DFT results

r2SCAN+rVV10 gives the band of the bend of OH bonded to Hf and Si (mixed with the Si-O stretch of OH bonded to Si; bend of OH bonded to Si; the higher in wavenumber of 2 such; 2 modes per cell) at the reacting site before the step Hf-O-H* + SiCl4 → Hf-O-SiCl3* + HCl (earlier: HfCl4 binds at O-H and loses Cl as HCl, then H2O replaces the grafted group's Cl with OH, releasing HCl (three times)) on α-cristobalite SiO2(101) with 4.9 single silanols per nm² (1.6 nm² cell) (remark: such values missed their lab check in r2SCAN+rVV10) a position of the band's lowest-lying mode in the harmonic approximation of 996 cm⁻¹, a harmonic wavenumber of the highest mode in the band of 1015 cm⁻¹, a harmonic frequency (E ⊥ surface) of 996 cm⁻¹ and a harmonic frequency for in-plane polarization of 1005 cm⁻¹.